InSeS [Cm]; LDA (remark: doubtful: it includes the strain energy of another functional's geometry); mixing energy relative to InSe2 and InS2 in the C2/m structure: 14.52 meV per atom